DFT results

PBE gives a 2D sheet of HfSe₂ an electron affinity of 4.94 eV.
LDA predicts that the ordered PbZr₀.₅Ti₀.₅O₃(010) surface (Amm2, #38) (t_film = 4.0 Å) has an electron affinity of 3.86 eV.
HSE06 gives Cl substituting for Se in a sheet of MoSSe (12.5% Cl) an electron affinity of 4.12 eV.
PBE+D3(BJ) gives a (11-20)-oriented film of Cs₂O (approx. thickness 8 Å, Rb instead of the outermost Cs) an electron affinity of 1.46 eV.
optB88-vdW predicts that a sheet of 2H-CdI2 (P-3m1) (2 layers) has an electron affinity of 4.22 eV.
HSE06@PBE gives the (100) surface of Cd2ZnS2Se (I-4m2) (4.1 Å film) an electron affinity of 3.42 eV.
HSEsol gives the LiCuBr₂(100) surface (Pmn2₁, #31) (t_film = 6.0 Å) an electron affinity of 2.61 eV.
PBEsol gives the CdGeN₂(11-20) surface (P3m1, #156) (t_film = 4.9 Å) an electron affinity of 5.12 eV.
LDA predicts that the ordered In₀.₅Al₀.₅N(110) surface (I-42d, #122) (t_film = 8.3 Å) has an electron affinity of 4.66 eV.
PBE predicts that the BiAlO₃(100) surface (C2/m, #12) (t_film = 11.8 Å) has an electron affinity of 3.40 eV.
HSE06@PBE predicts that a (110) film of AlSb (about 9 Å thick, with As for the outermost Sb) has an electron affinity of 3.80 eV.
LDA gives a sheet of GeTiO3 (R-3) (2 layers) an electron affinity of 4.07 eV.
PBEsol predicts that the monoclinic GaAlO₃(100) surface (t_film = 11.8 Å) has an electron affinity of 3.93 eV.
HSE06@PBE predicts that a sheet of GaSe (P-6m2) (1 layer) has an electron affinity of 3.44 eV. Experiment gives GaSe (phase not stated) an electron affinity of 3.35 eV.
vdW-DF-cx predicts that the (010) surface of AgCuS (Cmcm) (13.4 Å film) has an electron affinity of 4.56 eV.
rev-vdW-DF2 predicts that a 2D sheet of 2H-WTe₂ (2 layers thick) has an electron affinity of 3.84 eV.
rSCAN gives a sheet of Cu2WS2Se2 (Fmm2) (2 layers) (remark: doubtful) an electron affinity of 4.03 eV.
PBEsol gives the (001) surface of MgO (Fm-3m) (4.2 Å film) an electron affinity of 1.91 eV. As measured, MgO (rocksalt, Fm-3m) has an electron affinity of 0.85 eV (300 K).
WC predicts that the (100) surface of tetragonal InTe (I4/mcm) (12.9 Å film) has an electron affinity of 4.65 eV.
PBE+D3(BJ) predicts that the (11-20) surface of Si3C (P3m1) (3.4 Å film) has an electron affinity of 4.57 eV.
PBE+D3(BJ) predicts that the ordered AlP₀.₈As₀.₂(100) surface (I-4, #82) (t_film = 17.4 Å) has an electron affinity of 4.62 eV.
rev-vdW-DF2 gives a 2D sheet of ZrPt₂Se₃Te₃ (Cm, #8) (thickness 1 layer) (remark: doubtful) an electron affinity of 4.62 eV.
PBE+D3(BJ) predicts that a 2D sheet of Hf₂TiSnS₈ (Cm, #8) (thickness 1 layer) has an electron affinity of 5.65 eV.
PBE gives the BaBiO₂Cl(100) surface (Cmcm, #63) (t_film = 11.6 Å) an electron affinity of 4.05 eV.